Within r2SCAN+rVV10, SiMe2(NMe2)2 adsorbed on bare α-MoO3(010) (associative (non-dissociative) adsorption at 0.77 nm⁻²) (remark: the gap nearly closes, so it's sensitive to the cell and method; at best metastable, as a reacted form is lower in r2SCAN+rVV10) is found to have a nonlocal dispersion contribution to the adsorption energy of -0.46 eV.

SiCl2 adsorbed at the bare (0001) face of α-Al2O3 (coverage 0.73 per nm², reacted: split into Si (on O) and 2 × Cl (on Al), 2 Si-Cl bonds opened) was studied in r2SCAN+rVV10, where its nonlocal dispersion contribution to the adsorption energy equals -0.31 eV.

Within r2SCAN+rVV10, atomic H adsorbed on Si(100)-(2×1), with one NH2 and one H on each dimer, and every NH2 on the same side of the row (0.85/nm² coverage) (remark: a self-trapped state could be lower; the gap nearly closes, so it's sensitive to the cell and method) is found to have a nonlocal dispersion contribution to the adsorption energy of -0.06 eV, a ΔZPE of adsorption of 0.34 eV and a highest adsorbate harmonic frequency of 3369 cm⁻¹.

atomic H adsorbed on bare rutile SnO2(110) (coverage 0.78 per nm²) was studied in r2SCAN+rVV10 (remark: a self-trapped state could be lower; the gap nearly closes, so it's sensitive to the cell and method), where its nonlocal dispersion contribution to the adsorption energy equals -0.04 eV, its ΔZPE of adsorption equals 0.29 eV and its highest adsorbate harmonic frequency equals 3717 cm⁻¹.

HF adsorbed at the bare (100) facet of TiN (coverage 0.86 per nm², reacted: split into F (on Ti) and H (on Ti), 1 F-H bond opened) was studied in r2SCAN+rVV10, where its nonlocal dispersion contribution to the adsorption energy equals -0.07 eV.

atomic H adsorbed on GaN(10-10), with one OH on each top Ga and one H on each top N (1.01/nm² coverage) was studied in r2SCAN+rVV10 (remark: a self-trapped state could be lower; the gap nearly closes, so it's sensitive to the cell and method), where its nonlocal dispersion contribution to the adsorption energy equals -0.06 eV, its ΔZPE of adsorption equals 0.31 eV and its highest adsorbate harmonic frequency equals 3572 cm⁻¹.

Within r2SCAN+rVV10, O2 adsorbate on the clean (110) surface of tantalum (coverage 0.81 per nm², reacted: split into 2 × O (on Ta), 1 O-O bond opened) is found to have a nonlocal dispersion contribution to the adsorption energy of -0.17 eV.

trisilylamine adsorbed on bare Rh(111) (coverage 1.01 per nm², reacted: split into Si3NH3 (on Rh) and 6 × H (on Rh), 6 Si-H bonds opened) was studied in r2SCAN+rVV10, where its nonlocal dispersion contribution to the adsorption energy equals -0.91 eV.